Computed values

Task: estimate the DFT-PBE result for MoIrCoNi [Pmmm] (+3% shear strain between [100] and [001]).
Answer: mean density of states in a window of roughly ±0.2 eV centred on EF 1.098 states/eV per atom and mean Fermi speed 2.433 10⁵ m/s

Task: estimate the DFT-PBE result for rhombohedral ordered Sn0.25Si0.25Ge0.5 [R3m, no. 160] (+1.6% (0001) biaxial strain).
Answer: mean density of states in a window of roughly ±0.2 eV centred on EF 0.060 states/eV per atom, strain energy Es 4.887 meV atom⁻¹ and mean in-plane normal stress in the tension-positive convention 1.962 GPa

Q: What does DFT-PBE give for TbCoGa5 [P4/mmm] (+3.6% biaxial strain in the (100) plane, other dimensions held)?
A: The mean density of states in a window of roughly ±0.2 eV centred on EF is 0.986 states/eV per atom, the spin polarization P close to the Fermi level is -67.09 %, the max. atomic spin moment ms is 5.717 Bohr magnetons, the strain energy Es is 26.16 meV atom⁻¹ and the mean in-plane normal stress in the tension-positive convention is 6.054 GPa.

Q: What does DFT (LDA) give for FeCoPtNi [Pmmm]?
A: The mean density of states in a window of roughly ±0.2 eV centred on EF is 0.755 states/eV per atom, the spin polarization P close to the Fermi level is -30.72 % and the max. atomic spin moment ms is 2.807 Bohr magnetons.

Task: estimate the rev-vdW-DF2 result for CoZrH3 [Cmcm] (spins alternating (001) planes).
Answer: mean density of states in a window of roughly ±0.2 eV centred on EF 0.511 states/eV per atom, max. atomic spin moment ms 0.000 Bohr magnetons and total energy with respect to the ferromagnetically initialised solution 0.41 meV per Co atom

Q: What does DFT (LDA) give for orthorhombic intermetallic W3Nb2 [Fmmm, no. 69]?
A: The mean density of states in a window of roughly ±0.2 eV centred on EF is 0.541 states/eV per atom.

Q: What does DFT-PBE give for orthorhombic intermetallic NiAuRuAl [Pmmm, no. 47] (pressure: 9 GPa)?
A: The mean density of states in a window of roughly ±0.2 eV centred on EF is 0.832 states/eV per atom and the mean Fermi speed is 2.568 10⁵ m/s.

Q: What does AM05 give for monoclinic intermetallic Al2W3 [C2/m, no. 12]?
A: The mean density of states in a window of roughly ±0.2 eV centred on EF is 0.393 states/eV per atom.